trigonal MgPtTeO6 in P-31c, no. 163 by r2SCAN (remark: without LO-TO splitting) => highest phonon wavenumber at q = 0 (without LO–TO splitting) 698 cm^-1
rhombohedral CsTe2O6 in R-3m, no. 166 by r2SCAN (remark: without LO-TO splitting) => highest phonon wavenumber at q = 0 (without LO–TO splitting) 734 cm^-1
baddeleyite-type titanium dioxide in P2_1/c, no. 14 by r2SCAN (remark: without LO-TO splitting) => highest phonon wavenumber at q = 0 (without LO–TO splitting) 795 cm^-1; vs measured: TiO2 (rutile, P42/mnm): highest zone-centre phonon 24.78 THz, or 826.6 cm⁻¹ (B2g mode, Raman scattering)
cubic cesium strontium chloride by r²SCAN+rVV10 (remark: without LO-TO splitting) => highest phonon wavenumber at q = 0 (without LO–TO splitting) 258 cm^-1
orthorhombic Sc3GaO in Cmcm, no. 63 by r2SCAN (remark: without LO-TO splitting) => highest phonon wavenumber at q = 0 (without LO–TO splitting) 399 cm^-1
cubic Gd3Bi5O12 in I-43m, no. 217 by r2SCAN (remark: without LO-TO splitting) => highest phonon wavenumber at q = 0 (without LO–TO splitting) 632 cm^-1
triclinic stannous sulfate in P-1, no. 2 by r²SCAN+rVV10 (remark: without LO-TO splitting) => highest phonon wavenumber at q = 0 (without LO–TO splitting) 1139 cm^-1
cubic MgTiRhGa in F-43m, no. 216 by r2SCAN (remark: without LO-TO splitting) => highest phonon wavenumber at q = 0 (without LO–TO splitting) 341 cm^-1
rhombohedral cobalt metastannate in R3c, no. 161 by r²SCAN+U (remark: without LO-TO splitting) => highest phonon wavenumber at q = 0 (without LO–TO splitting) 695 cm^-1
hexagonal barium magnesium orthosilicate in P6_3, no. 173 by r2SCAN (remark: without LO-TO splitting) => highest phonon wavenumber at q = 0 (without LO–TO splitting) 988 cm^-1
SrZrF6 in Cmme by r2SCAN (remark: has imaginary modes; without LO-TO splitting) => highest phonon wavenumber at q = 0 (without LO–TO splitting) 572 cm^-1
monoclinic InTe2 in C2/m, no. 12 by r²SCAN+rVV10 (remark: has imaginary modes; without LO-TO splitting) => highest phonon wavenumber at q = 0 (without LO–TO splitting) 176 cm^-1
trigonal Ca2MgS3 in P-3m1, no. 164 by r2SCAN (remark: without LO-TO splitting) => highest phonon wavenumber at q = 0 (without LO–TO splitting) 348 cm^-1
monoclinic Sr(BF4)F in C2/c, no. 15 by r2SCAN (remark: has imaginary modes; without LO-TO splitting) => highest phonon wavenumber at q = 0 (without LO–TO splitting) 1102 cm^-1
Rb2MgH4 in Pnma by r2SCAN (remark: without LO-TO splitting) => highest phonon wavenumber at q = 0 (without LO–TO splitting) 1378 cm^-1
SrLa2O4 in Pnma by r2SCAN (remark: without LO-TO splitting) => highest phonon wavenumber at q = 0 (without LO–TO splitting) 559 cm^-1